DFT results

Formula; Symmetry; Theory; Result
ordered YTa0.5Nb0.5Si; P-4m2; r²SCAN; "stiffness coefficient c11 164 GPa; stiffness coefficient c12 127 GPa; stiffness coefficient c13 55.7 GPa; stiffness coefficient c33 187 GPa; stiffness coefficient c44 73.0 GPa; stiffness coefficient c66 112 GPa"
Tm2CuS2O14Te2; P-1; r²SCAN; "stiffness coefficient c24 -0.8 GPa; stiffness coefficient c25 -5.9 GPa; stiffness coefficient c26 -3.7 GPa; stiffness coefficient c34 -0.8 GPa; stiffness coefficient c35 -2.6 GPa; stiffness coefficient c36 11.6 GPa"
Co5Ti3; Cmmm; r²SCAN; "stiffness coefficient c11 254 GPa; stiffness coefficient c12 135 GPa; stiffness coefficient c13 124 GPa; stiffness coefficient c22 275 GPa; stiffness coefficient c23 103 GPa; stiffness coefficient c33 296 GPa"
In3MnHf4; P4/mmm; r²SCAN; "stiffness coefficient c11 195 GPa; stiffness coefficient c12 49.4 GPa; stiffness coefficient c13 76.6 GPa; stiffness coefficient c33 141 GPa; stiffness coefficient c44 80.1 GPa; stiffness coefficient c66 40.4 GPa"